Within r2SCAN+U, Ba$_{2}$Fe$_{3}$O$_{8}$ in P$\bar{1}$, no. 2 (at 600 K) is found to have a median v$_{g}$ (heat carriers, lowest-κ direction) of 1.8 km s⁻¹ and a median τ of heat-carrying phonons along the direction of lowest κ of 4.2 ps.
Within r2SCAN+rVV10, Mn$_{3}$PS$_{8}$ in R$\bar{3}$m, no. 166 (at 600 K) is found to have a median v$_{g}$ (heat carriers, lowest-κ direction) of 1.7 km s⁻¹ and a median τ of heat-carrying phonons along the direction of lowest κ of 24 ps.